Calculated properties

transition-state theory on HSE06-D3(BJ)//r²SCAN+rVV10 gives the etch step F2(g) → 2 F (together on a further Si), with the surface's Si-Si and Si-H parted, and Si-H formed (the first reaction of F2 near the Si-Si dimer bond of (*Si)2(*SiH)SiF) on Si(100)-(2×1):H with one H on each dimer atom (1.18 nm² slab cell) (remark: r2SCAN+rVV10 missed its lab check on barriers; another bond may react more easily; the saddle may be that of another motion) a log10 of the rate of crossing the barrier in s⁻¹ (from the gas at 1 Torr, per free site, 25 °C) of 3.2, a log10 of the rate of crossing the barrier in s⁻¹ (from the gas at 1 Torr, per free site, 250 °C) of 3.4 and a log10 of the rate of crossing the barrier in s⁻¹ (from the gas at 1 Torr, per free site, 600 °C) of 3.7.
transition-state theory on RPBE//r²SCAN+rVV10 predicts that the reaction Zn-O-H* + InMe3 → Zn-O-InMe2* + CH4 (next cycle's ligand exchange; following O-H* + ZnMe2 → O-ZnMe* + CH4 and then O-ZnMe* + H2O → O-Zn(OH)* + CH4; the grafted Zn is bonded to one O and one OH of the surface) on OH-terminated α-cristobalite SiO2(101) with 4.9 OH nm⁻² as single silanols (A_cell = 1.63 nm²) (remark: r2SCAN+rVV10 missed its lab check on barriers; a lower path may exist) has a log10 of the rate of crossing the barrier in s⁻¹ (from the gas at 1 Torr, per free site, 100 °C) of -10.5, a log10 of the rate of crossing the barrier in s⁻¹ (from the gas at 1 Torr, per free site, 200 °C) of -8.1, a log10 of the rate of crossing the barrier in s⁻¹ (from the gas at 1 Torr, per free site, 300 °C) of -6.5, a log10 of the rate of crossing the barrier in s⁻¹ (from the gas at 1 Torr, per free site, 400 °C) of -5.4, a log10 of the rate constant of crossing the barrier in s⁻¹ (from the adsorbed state, 100 °C) of 0.1 and a log10 of the rate constant of crossing the barrier in s⁻¹ (from the adsorbed state, 200 °C) of 2.8.
transition-state theory on HSE06-D3(BJ)//r²SCAN+rVV10 gives the etch step F2(g) → F (on a further Si) + F (on the site's neighbour Ge and a further Ge), with the surface's Ge-Ge parted (the first reaction of F2 near the Si-Ge back bond of (*Ge)2(*GeF)SiF) on Si0.5Ge0.5(100)-2×1 with one F saturating the dangling bond of each dimer atom (at a site with one Si that starts bonded to F at 1.59, Ge at 2.38, Ge at 2.39 and Ge at 2.46 Å, 1.22 nm² cell) (remark: r2SCAN+rVV10 missed its lab check on barriers; another bond may react more easily; one random arrangement of the alloy) a log10 of the rate of crossing the barrier in s⁻¹ (from the gas at 1 Torr, per free site, 25 °C) of -0.1, a log10 of the rate of crossing the barrier in s⁻¹ (from the gas at 1 Torr, per free site, 250 °C) of 1.2 and a log10 of the rate of crossing the barrier in s⁻¹ (from the gas at 1 Torr, per free site, 600 °C) of 2.0.
transition-state theory on HSE06-D3(BJ)//r²SCAN+rVV10 with a ωB97M-V cluster correction predicts that the etch step (*Ge)(*GeH)2Ge(OCH3) + HF(g) → (*Ge)(*GeH)GeF(OCH3) + *GeH2 (HF breaking the Ge-Ge chain bond) on (110)-oriented germanium in which every top surface atom carries one H atom (A_cell = 1.36 nm²) (remark: r2SCAN+rVV10 missed its lab check on barriers) has a log10 of the rate of crossing the barrier in s⁻¹ (from the gas at 1 Torr, per free site, 25 °C) of -28.6, a log10 of the rate of crossing the barrier in s⁻¹ (from the gas at 1 Torr, per free site, 250 °C) of -15.1, a log10 of the rate of crossing the barrier in s⁻¹ (from the gas at 1 Torr, per free site, 600 °C) of -7.7, a log10 of the rate constant of crossing the barrier in s⁻¹ (from the adsorbed state, 25 °C) of -25.3, a log10 of the rate constant of crossing the barrier in s⁻¹ (from the adsorbed state, 250 °C) of -9.0 and a log10 of the rate constant of crossing the barrier in s⁻¹ (from the adsorbed state, 600 °C) of -0.3.